AlMn₂F₉ (space group C2/c); r2SCAN; calculated gap between filled and empty bands at the mesh's k-points, which can be wider than the band gap (0 if under 0.1 eV) 0.91 eV
VCuTl₂O₄ (space group P2₁); r2SCAN; calculated gap between filled and empty bands at the mesh's k-points, which can be wider than the band gap (0 if under 0.1 eV) 2.20 eV
Ruddlesden-Popper Mn₂K₃F₇; r2SCAN; calculated gap between filled and empty bands at the mesh's k-points, which can be wider than the band gap (0 if under 0.1 eV) 3.31 eV
PbGdMg (space group Pnma); PBE+U; calculated gap between filled and empty bands at the mesh's k-points, which can be wider than the band gap (0 if under 0.1 eV) 0.00 eV
V2WO8 (space group Cm); PBE+U; calculated gap between filled and empty bands at the mesh's k-points, which can be wider than the band gap (0 if under 0.1 eV) 1.41 eV
Na3Cr2SbO6 (space group C2/m); PBE+U; calculated gap between filled and empty bands at the mesh's k-points, which can be wider than the band gap (0 if under 0.1 eV) 0.90 eV
Al₁₆CoMn₆Ho₆ (space group Fm3̄m); PBE (remark: 4f levels left out); calculated gap between filled and empty bands at the mesh's k-points, which can be wider than the band gap (0 if under 0.1 eV) 0.00 eV
CrK₂CsO₃ (space group Cmcm); PBE+U; calculated gap between filled and empty bands at the mesh's k-points, which can be wider than the band gap (0 if under 0.1 eV) 1.54 eV
In₁₆Ni₄Pt₃Tb₂ (space group Cmmm); PBE (remark: 4f levels left out); calculated gap between filled and empty bands at the mesh's k-points, which can be wider than the band gap (0 if under 0.1 eV) 0.00 eV
VNa₂Cs₂O₄ (space group C2/m); PBE+U; calculated gap between filled and empty bands at the mesh's k-points, which can be wider than the band gap (0 if under 0.1 eV) 1.31 eV
Gd3Ni6Si4P2 (space group Immm); PBE+U; calculated gap between filled and empty bands at the mesh's k-points, which can be wider than the band gap (0 if under 0.1 eV) 0.00 eV
K5TlV2O7 (space group Pc); r2SCAN; calculated gap between filled and empty bands at the mesh's k-points, which can be wider than the band gap (0 if under 0.1 eV) 0.55 eV
MoMn2Al8 (space group C2/m); PBE; calculated gap between filled and empty bands at the mesh's k-points, which can be wider than the band gap (0 if under 0.1 eV) 0.00 eV
CsFeZrO4 (space group Imm2); PBE+U; calculated gap between filled and empty bands at the mesh's k-points, which can be wider than the band gap (0 if under 0.1 eV) 3.60 eV
CrZrPb₂O₆ (space group Pmm2); PBE+U; calculated gap between filled and empty bands at the mesh's k-points, which can be wider than the band gap (0 if under 0.1 eV) 0.88 eV
NiRb₂Si₂O₆ (space group C222₁); PBE+U; calculated gap between filled and empty bands at the mesh's k-points, which can be wider than the band gap (0 if under 0.1 eV) 3.58 eV
Co₂₀W₃B₆ (space group Fm3̄m); PBE; calculated gap between filled and empty bands at the mesh's k-points, which can be wider than the band gap (0 if under 0.1 eV) 0.00 eV
MnVSi₃ (space group Cmcm); PBE; calculated gap between filled and empty bands at the mesh's k-points, which can be wider than the band gap (0 if under 0.1 eV) 0.00 eV
Mn₂TiBa₃O₉ (space group Cmm2); r2SCAN; calculated gap between filled and empty bands at the mesh's k-points, which can be wider than the band gap (0 if under 0.1 eV) 0.12 eV
AgZnCoF6 (space group P-31c); PBE+U; calculated gap between filled and empty bands at the mesh's k-points, which can be wider than the band gap (0 if under 0.1 eV) 0.00 eV
CoOs₃La₅O₁₆ (space group P1̄); r2SCAN; calculated gap between filled and empty bands at the mesh's k-points, which can be wider than the band gap (0 if under 0.1 eV) 0.64 eV
ZnFe₂Na₃F₉ (space group P4/mmm); PBE+U; calculated gap between filled and empty bands at the mesh's k-points, which can be wider than the band gap (0 if under 0.1 eV) 1.74 eV
V₃RbF₁₀ (space group Pmma); r2SCAN; calculated gap between filled and empty bands at the mesh's k-points, which can be wider than the band gap (0 if under 0.1 eV) 0.76 eV
InCoAg₂F₇ (space group Imma); r2SCAN; calculated gap between filled and empty bands at the mesh's k-points, which can be wider than the band gap (0 if under 0.1 eV) 0.36 eV
Ni₂Dy₉As₄ (space group P4/mbm); PBE (remark: 4f levels left out); calculated gap between filled and empty bands at the mesh's k-points, which can be wider than the band gap (0 if under 0.1 eV) 0.00 eV
double perovskite Mn₂LaBaO₆; PBE+U; calculated gap between filled and empty bands at the mesh's k-points, which can be wider than the band gap (0 if under 0.1 eV) 0.00 eV
HoCrO3 (space group Pnma); PBE+U (remark: 4f levels left out); calculated gap between filled and empty bands at the mesh's k-points, which can be wider than the band gap (0 if under 0.1 eV) 3.14 eV
ReEu₃B₇ (space group Cmcm); PBE+U; calculated gap between filled and empty bands at the mesh's k-points, which can be wider than the band gap (0 if under 0.1 eV) 0.00 eV
Ba5Co2Cr3O14 (space group P1); PBE+U; calculated gap between filled and empty bands at the mesh's k-points, which can be wider than the band gap (0 if under 0.1 eV) 0.96 eV
Mg2LaNiCu8 (space group P63/mmc); PBE; calculated gap between filled and empty bands at the mesh's k-points, which can be wider than the band gap (0 if under 0.1 eV) 0.00 eV
Ga₃Co₂NaO₈ (space group Pmna); r2SCAN; calculated gap between filled and empty bands at the mesh's k-points, which can be wider than the band gap (0 if under 0.1 eV) 0.93 eV
Pb₆Ir₃Eu (space group Cmcm); PBE+U; calculated gap between filled and empty bands at the mesh's k-points, which can be wider than the band gap (0 if under 0.1 eV) 0.00 eV